{"compound": "clean amorphous InGaZnO4 surface", "system": "surface O atom (bonded to Ga and Zn; accepting an H bond from N; 0.2 Å below the adsorbate-free surface's top heavy atom) beside intact adsorbed SiMe3(NHSiMe3), areal coverage of 0.86 per square nanometer", "method": "r²SCAN on r²SCAN+rVV10 geometries", "remark": "one small patch, and a learned potential made the glass; a bond of the surface opens", "Bader charge of O (ground state) [e]": -1.25, "Bader charge of O (with the core hole, counting its charge) [e]": -0.75}
{"compound": "the reaction dmap* + CH3OH* → Hdmap* + CH3O* on Ni(111)", "system": "Hdmap: 1-dimethylamino-2-propanol, dmap: 1-dimethylamino-2-propoxide", "method": "harmonic transition-state theory on rev-vdW-DF2", "remark": "this method missed its lab check on barriers", "log10 of the forward rate constant in s⁻¹ (200 °C, per site at unit coverages)": 7.7, "log10 of the forward rate constant in s⁻¹ (300 °C, per site at unit coverages)": 8.4, "log10 of the forward rate constant in s⁻¹ (400 °C, per site at unit coverages)": 8.9, "log10 of the backward rate constant in s⁻¹ (300 °C, per site at unit coverages)": 10.3}
{"compound": "As-doped 3C-SiC (F-43m, 7.6×10²⁰ cm⁻³, 1.56% of Si sites substituted)", "system": "periodically repeated neutral dopants, lattice constants fixed at the undoped r2SCAN values, no SOC", "method": "HSE06 on r²SCAN geometries", "remark": "this method missed its lab check", "computed change in the band gap on doping (between the host-like band edges) [eV]": -0.037}
{"compound": "H2O2 + SiH(SiH3)2(OSiH3) → H2O + Si(OH)(SiH3)2(OSiH3) (in water)", "system": "1 M undissociated species in pure water, implicit solvent only", "method": "DLPNO-CCSD(T)/CBS//B3LYP-D4 plus ωB97M-V/SMD solvation", "remark": "checked against only a few measurements", "Gibbs energy of reaction at 25 °C [kJ/mol]": -441.8}